Calculated properties

Task: estimate the r²SCAN result for an O atom (of a hydroxyl; neighbours Zn at 1.96 Å (which has 4 O), Zn at 2.06 Å (4 O), In at 2.24 Å (5 O); H at 0.979 Å; 0.98 Å from the defect) at interstitial H (charge -1; as a hydroxyl; nearest metals Zn at 2.2 Å, In at 2.3 Å, In at 2.4 Å, In at 2.6 Å and Zn at 2.7 Å) in amorphous ternary oxide containing indium and zinc in a mole ratio of 2 to 1 (remark: such values missed their lab check; a learned potential made the glass; it may ionize in a larger cell; metals trap two of the electrons, and in HSE06 such forms are almost never as stable as charge +1; includes a lasting rearrangement of the glass; the sign means little, as η is near 1).
Answer: electric quadrupole coupling constant C_Q of the O-17 nucleus 5.88 MHz and electric-field-gradient (EFG) asymmetry η 0.85

Task: estimate the HSE06 on r2SCAN geometries result for an O atom (bonded to 1 Ga and 2 Zn at 1.80 to 1.96 Å) (the higher in coupling of 2 such) in amorphous ternary oxide containing gallium and zinc in a mole ratio of 1 to 1 (defect-free, quenched sample 7) (remark: such values missed their lab check; a learned potential made the glass).
Answer: electric quadrupole coupling constant C_Q of the O-17 nucleus 5.83 MHz

Task: estimate the r²SCAN result for an O atom (bonded to 1 Ga and 2 Zn at 1.83 to 1.98 Å) in amorphous oxide with a metal composition of In:Ga:Zn = 1:3:6 (defect-free, quenched sample 5) (remark: such values missed their lab check; a learned potential made the glass; the sign means little, as η is near 1).
Answer: electric quadrupole coupling constant C_Q of the O-17 nucleus 4.91 MHz and electric-field-gradient (EFG) asymmetry η 0.91

Q: What does LAK on r2SCAN geometries give for an O atom (bonded to 1 In and 3 Zn; 2.88 Å from the defect) at an O vacancy (charge +2; the missing O was bonded to 4 Zn; nearest metals Zn at 2.0 Å, Zn at 2.1 Å, Zn at 2.3 Å, Zn at 2.5 Å and Zn at 3.5 Å) in amorphous In-Zn oxide (In:Zn = 1:2) (remark: such values missed their lab check; a learned potential made the glass; includes a lasting rearrangement of the glass)?
A: The electric quadrupole coupling constant C_Q of the O-17 nucleus is 1.53 MHz.

Q: What does HSE06 on r2SCAN geometries give for an O atom (bonded to 2 Ga and 1 Zn at 1.82 to 1.89 Å) in amorphous Ga-Zn oxide (Ga:Zn = 5:1) (defect-free, quenched sample 5) (remark: such values missed their lab check; a learned potential made the glass)?
A: The electric quadrupole coupling constant C_Q of the O-17 nucleus is 5.44 MHz.

Q: What does HSE06 on r2SCAN geometries give for an O atom (bonded to 2 In and 2 Ga; 2.83 Å from the defect) at an O vacancy (charge 0; the missing O was bonded to 1 In and 2 Ga; nearest metals In at 1.4 Å, Ga at 1.5 Å, Ga at 2.5 Å, In at 3.4 Å and Ga at 3.6 Å) in amorphous ternary oxide containing indium and gallium in a mole ratio of 1 to 5 (remark: such values missed their lab check; a learned potential made the glass)?
A: The electric quadrupole coupling constant C_Q of the O-17 nucleus is 2.48 MHz.

Q: What does r²SCAN give for an O atom (bonded to 2 In and 2 Ga at 1.85 to 2.33 Å) in amorphous oxide with a metal composition of In:Ga:Zn = 3:1:1 (defect-free, quenched sample 8) (remark: such values missed their lab check; a learned potential made the glass)?
A: The electric quadrupole coupling constant C_Q of the O-17 nucleus is 1.98 MHz and the electric-field-gradient (EFG) asymmetry η is 0.61.

Task: estimate the LAK on r2SCAN geometries result for an O atom (of a hydroxyl; neighbours Ga at 1.91 Å (which has 4 O), Ga at 2.27 Å (6 O), In at 2.59 Å (6 O); H at 0.994 Å; 0.99 Å from the defect) at an O vacancy holding two H (charge +2; as one H on metal and a hydroxyl; the missing O was bonded to 2 In and 1 Ga; nearest metals Ga at 1.9 Å, In at 2.3 Å, In at 2.4 Å, In at 3.4 Å and Ga at 3.5 Å) in amorphous ternary oxide containing indium and gallium in a mole ratio of 1 to 2 (remark: such values missed their lab check; a learned potential made the glass; includes a lasting rearrangement of the glass).
Answer: electric quadrupole coupling constant C_Q of the O-17 nucleus 5.32 MHz and electric-field-gradient (EFG) asymmetry η 0.58

Task: estimate the LAK on r2SCAN geometries result for an O atom (bonded to 2 Ga and 1 Zn; 2.85 Å from the defect) at interstitial H (charge -1; as H on metal; nearest metals Ga at 1.5 Å, Zn at 2.2 Å, Ga at 2.7 Å, Ga at 3.2 Å and Zn at 3.7 Å) in amorphous ternary oxide containing gallium and zinc in a mole ratio of 2 to 1 (remark: such values missed their lab check; a learned potential made the glass; usually not the lowest form at this charge).
Answer: electric quadrupole coupling constant C_Q of the O-17 nucleus 3.79 MHz

Q: What does LAK on r2SCAN geometries give for an O atom (bonded to 1 In, 1 Ga and 1 Zn; 3.66 Å from the defect) at an O vacancy holding one H (charge +1; as H on metal; the missing O was bonded to 1 In, 1 Ga and 1 Zn; nearest metals Ga at 1.9 Å, In at 2.1 Å, Zn at 2.2 Å, Ga at 3.5 Å and Zn at 3.6 Å) in amorphous In-Ga-Zn oxide (In:Ga:Zn = 1:4:1) (remark: such values missed their lab check; a learned potential made the glass)?
A: The electric quadrupole coupling constant C_Q of the O-17 nucleus is 4.41 MHz.

Task: estimate the r²SCAN result for an O atom (bonded to 3 In and 1 Ga at 1.84 to 2.26 Å) in amorphous ternary oxide containing indium and gallium in a mole ratio of 2 to 1 (defect-free, quenched sample 3) (remark: such values missed their lab check; a learned potential made the glass).
Answer: electric quadrupole coupling constant C_Q of the O-17 nucleus 2.43 MHz and electric-field-gradient (EFG) asymmetry η 0.76

Task: estimate the HSE06 on r2SCAN geometries result for an O atom (bonded to 3 Ga; 3.12 Å from the defect) at interstitial H (charge -1; as a hydroxyl; nearest metals Ga at 2.5 Å, Ga at 2.5 Å, Ga at 2.7 Å, Ga at 2.9 Å and Ga at 3.1 Å) in amorphous Ga2O3 (remark: such values missed their lab check; a learned potential made the glass; metals trap two of the electrons).
Answer: electric quadrupole coupling constant C_Q of the O-17 nucleus 6.17 MHz

Q: What does r²SCAN give for an O atom (bonded to 1 In and 2 Ga; 3.90 Å from the defect) at an O vacancy holding one H (charge -1; as H on metal; the missing O was bonded to 2 In, 1 Ga and 1 Zn; nearest metals In at 1.7 Å, Ga at 2.0 Å, In at 2.4 Å, Zn at 2.7 Å and Zn at 3.4 Å) in low-density amorphous InGaZnO4 (4.75 g/cm³) (remark: such values missed their lab check; a learned potential made the glass; it may ionize in a larger cell; metals trap two of the electrons, and in HSE06 such forms are almost never as stable as charge +1)?
A: The electric quadrupole coupling constant C_Q of the O-17 nucleus is 4.92 MHz and the electric-field-gradient (EFG) asymmetry η is 0.44.

Q: What does LAK on r2SCAN geometries give for an O atom (bonded to 1 In and 2 Ga; 3.57 Å from the defect) at an O vacancy with one H 2.4 Å away (charge -1; as H on metal; the missing O was bonded to 1 In, 1 Ga and 2 Zn; the metals nearest to the vacant site are Zn at 1.5 Å, Zn at 1.6 Å, In at 2.0 Å, Ga at 3.0 Å and Ga at 3.6 Å) in amorphous oxide with a metal composition of In:Ga:Zn = 1:1:2 (remark: such values missed their lab check; a learned potential made the glass; it may ionize in a larger cell; metals trap two of the electrons, and in HSE06 such forms are almost never as stable as charge +1; includes a lasting rearrangement of the glass)?
A: The electric quadrupole coupling constant C_Q of the O-17 nucleus is 3.70 MHz.

Q: What does r²SCAN give for an O atom (bonded to 2 In and 2 Ga; 2.84 Å from the defect) at interstitial H (charge +1; as a hydroxyl; nearest metals Ga at 2.4 Å, Ga at 2.5 Å, In at 2.7 Å, Ga at 2.9 Å and Ga at 3.0 Å) in amorphous oxide with a metal composition of In:Ga:Zn = 2:3:1 (remark: such values missed their lab check; a learned potential made the glass; the sign means little, as η is near 1)?
A: The electric quadrupole coupling constant C_Q of the O-17 nucleus is -2.34 MHz and the electric-field-gradient (EFG) asymmetry η is 0.92.

Task: estimate the LAK on r2SCAN geometries result for an O atom (bonded to 1 In and 2 Ga; 2.57 Å from the defect) at an O vacancy holding two H (charge 0; as two H on metals; the missing O was bonded to 3 In and 1 Ga; nearest metals In at 2.1 Å, Ga at 2.2 Å, In at 2.4 Å, In at 2.4 Å and Ga at 3.7 Å) in amorphous In-Ga-Zn oxide (In:Ga:Zn = 3:2:1) (remark: such values missed their lab check; a learned potential made the glass).
Answer: electric quadrupole coupling constant C_Q of the O-17 nucleus 4.86 MHz

Task: estimate the HSE06 on r2SCAN geometries result for an O atom (bonded to 4 In; 3.70 Å from the defect) at interstitial H (charge +1; as a hydroxyl; nearest metals In at 2.8 Å, In at 2.9 Å, In at 2.9 Å, In at 3.0 Å and In at 3.0 Å) in amorphous oxide with a metal composition of In:Ga:Zn = 10:1:1 (remark: such values missed their lab check; a learned potential made the glass; includes a lasting rearrangement of the glass).
Answer: electric quadrupole coupling constant C_Q of the O-17 nucleus -1.49 MHz

Task: estimate the LAK on r2SCAN geometries result for an O atom (bonded to 2 In, 1 Ga and 1 Zn; 3.51 Å from the defect) at interstitial H (charge -1; as a hydroxyl; nearest metals Zn at 2.5 Å, In at 2.8 Å, In at 3.0 Å, In at 3.1 Å and Zn at 3.2 Å) in amorphous oxide with a metal composition of In:Ga:Zn = 2:1:2 (remark: such values missed their lab check; a learned potential made the glass; metals trap two of the electrons, and in HSE06 such forms are almost never as stable as charge +1).
Answer: electric quadrupole coupling constant C_Q of the O-17 nucleus -1.72 MHz

Q: What does r²SCAN give for an O atom (bonded to 1 In and 2 Ga; 2.24 Å from the defect) at an O vacancy (charge +2; the missing O was bonded to 3 In and 1 Ga; nearest metals In at 2.4 Å, In at 2.5 Å, Ga at 2.7 Å, In at 2.7 Å and Ga at 3.2 Å) in amorphous In-Ga oxide (In:Ga = 1:1) (remark: such values missed their lab check; a learned potential made the glass; the structure isn't a minimum in HSE06)?
A: The electric quadrupole coupling constant C_Q of the O-17 nucleus is 4.76 MHz and the electric-field-gradient (EFG) asymmetry η is 0.67.

Task: estimate the LAK on r2SCAN geometries result for an O atom (bonded to 4 Zn; 3.55 Å from the defect) at an O vacancy (charge 0; the missing O was bonded to 1 Ga and 3 Zn; nearest metals Zn at 1.6 Å, Ga at 1.6 Å, Zn at 2.4 Å, Zn at 2.4 Å and Ga at 3.2 Å) in amorphous ternary oxide containing gallium and zinc in a mole ratio of 1 to 5 (remark: such values missed their lab check; a learned potential made the glass).
Answer: electric quadrupole coupling constant C_Q of the O-17 nucleus 1.95 MHz

Q: What does LAK on r2SCAN geometries give for an O atom (bonded to 4 In; 2.92 Å from the defect) at an O vacancy (charge +2; the missing O was bonded to 3 In and 1 Ga; nearest metals In at 2.2 Å, In at 2.3 Å, Ga at 2.4 Å, In at 2.5 Å and In at 3.3 Å) in amorphous oxide with a metal composition of In:Ga:Zn = 2:1:1 (remark: such values missed their lab check; a learned potential made the glass)?
A: The electric quadrupole coupling constant C_Q of the O-17 nucleus is 2.72 MHz.

Task: estimate the HSE06 on r2SCAN geometries result for an O atom (of a hydroxyl; neighbours Zn at 2.04 Å (which has 5 O), Zn at 2.04 Å (4 O), Zn at 2.09 Å (4 O); H at 1.002 Å; 1.0 Å from the defect) at interstitial H (charge -1; as a hydroxyl; nearest metals Zn at 2.3 Å, Zn at 2.5 Å, Zn at 2.5 Å, Zn at 2.6 Å and Ga at 2.9 Å) in amorphous In-Ga-Zn oxide (In:Ga:Zn = 1:1:4) (remark: such values missed their lab check; a learned potential made the glass; it may ionize in a larger cell; metals trap two of the electrons, and in HSE06 such forms are almost never as stable as charge +1; includes a lasting rearrangement of the glass; the sign means little, as η is near 1).
Answer: electric quadrupole coupling constant C_Q of the O-17 nucleus 3.86 MHz and electric-field-gradient (EFG) asymmetry η 0.92